Simulation summary

r2SCAN+SOC gives Y8SiBi3Te4 in R-3m, #166 a mean density of states in a window of roughly ±0.4 eV centred on EF of 0.359 states/eV per atom.

vdW-DF2 predicts that In3AsSb2 in Cm, #8 has a mean density of states in a window of roughly ±0.4 eV centred on EF of 0.366 states/eV per atom.

v2-sregTM gives PtNi2CuAl4 in Pmmm, #47 a mean density of states in a window of roughly ±0.4 eV centred on EF of 0.325 states/eV per atom.

DFT-HSE06 gives Na substituting for Ca in SrCa2Zn9 in C2/m (1 in 6) a mean density of states in a window of roughly ±0.4 eV centred on EF of 0.352 states/eV per atom.

optPBE-vdW gives As substituting for Sn (site 3 of 3) in AuCuSn2 in P-1 (1 in 12) a mean density of states in a window of roughly ±0.4 eV centred on EF of 0.377 states/eV per atom.

MS0 gives a Nb substitutional on Mo (6-fold site) in WMo9Ge6 in C2, #5 (site fraction 1/18) a mean density of states in a window of roughly ±0.4 eV centred on EF of 0.631 states/eV per atom.

DFT-PBEsol predicts that neutral antisite Rh on the Ti sublattice in Ti2Rh9Zn in P4/mmm, #123 (48-atom supercell) has a mean density of states in a window of roughly ±0.4 eV centred on EF of 0.947 states/eV per atom.

rMS-RPBEl gives Ba2AlTe4 in P2_1/m, #11 (remark: doubtful) a mean density of states in a window of roughly ±0.4 eV centred on EF of 0.035 states/eV per atom.

DFT-r2SCAN predicts that an As substitutional on N (next to 6 Ta) in Ta2WMoN4 in P3m1, #156 (site fraction 1/16) has a mean density of states in a window of roughly ±0.4 eV centred on EF of 0.296 states/eV per atom.

r2SCAN-L predicts that Hf substituting for Ta (site 3 of 4) in Ta4NbN5 in Cm (1 in 12) has a mean density of states in a window of roughly ±0.4 eV centred on EF of 0.234 states/eV per atom.

HISS predicts that Ga substituting for Sb (next to 3 Ni, 1 Rh and 6 Ti) in Ti2RhNiSb2 in R3m (1 in 8) has a mean density of states in a window of roughly ±0.4 eV centred on EF of 0.322 states/eV per atom.

DFT-r2SCAN predicts that neutral antisite Cu on the Sn sublattice (site 2 of 3) in Ni2Au3CuSn6 in P-3m1, #164 (36-atom supercell) has a mean density of states in a window of roughly ±0.4 eV centred on EF of 0.384 states/eV per atom.

DFT-HSE06 gives a W substitutional on Zr in Hf2ZrNbN4 in P-6m2, #187 (site fraction 1/4) a mean density of states in a window of roughly ±0.4 eV centred on EF of 0.286 states/eV per atom.

r2SCAN+rVV10 gives Pt2Pd9Ag in P4/mmm, #123 a mean density of states in a window of roughly ±0.4 eV centred on EF of 1.446 states/eV per atom.

OFR2 gives a Nb substitutional on Zr in rock-salt ZrC in Fm-3m, #225 (site fraction 1/16) a mean density of states in a window of roughly ±0.4 eV centred on EF of 0.168 states/eV per atom.

DFT-PBEsol gives a neutral Sb interstitial in Sc10Ga3Sb3 in P-62m, #189 (32-atom supercell) a mean density of states in a window of roughly ±0.4 eV centred on EF of 0.861 states/eV per atom.

HSE12s predicts that Au substituting for Ag in LaAg3Al2 in P6/mmm (11.1% Au) has a mean density of states in a window of roughly ±0.4 eV centred on EF of 0.471 states/eV per atom.

r2SCAN+D3(BJ) predicts that In12Se15S in R3m, #160 has a mean density of states in a window of roughly ±0.4 eV centred on EF of 0.169 states/eV per atom.

r2SCAN+D3(BJ)-ATM gives a Na substitutional on Pt (site 1 of 2) in Ni3Ti-type TiPt3 (Na doping level: 2.78%) (remark: doubtful: the average over energy may be far from the value at the Fermi level itself, and can even change the other way) a mean density of states in a window of roughly ±0.4 eV centred on EF of 0.497 states/eV per atom.

DFT-r2SCAN gives neutral antisite Al on the In sublattice (site 2 of 3) in In3Al5N6P2 in P3m1, #156 (64-atom supercell) a mean density of states in a window of roughly ±0.4 eV centred on EF of 0.052 states/eV per atom.

DFT-PBEsol predicts that an Ag substitutional on Ni in Y2IrNi in P4/mmm, #123 (site fraction 1/8) has a mean density of states in a window of roughly ±0.4 eV centred on EF of 0.546 states/eV per atom.

DFT-PBEsol predicts that a Hf substitutional on Zr (8-fold site) in Zr5Ge3O in P-31m, #162 (site fraction 1/30) has a mean density of states in a window of roughly ±0.4 eV centred on EF of 0.433 states/eV per atom.

WC gives B2 TiRu in Pm-3m, #221 a mean density of states in a window of roughly ±0.4 eV centred on EF of 0.301 states/eV per atom.

DFT-r2SCAN gives Ta3Mo3CN5 in P2 a mean density of states in a window of roughly ±0.4 eV centred on EF of 0.311 states/eV per atom, a shear modulus (VRH average) of 230.9 GPa, a Hill Young's modulus EH of 570.7 GPa, a ΔE_mix vs. Pmm2 TaMoN2 and Pmm2 TaMoC2 of -65.34 meV atom⁻¹, a polycrystalline Poisson's ratio ν (Hill average) of 0.236 and a longitudinal sound speed in the polycrystalline material of 7.445 km/s.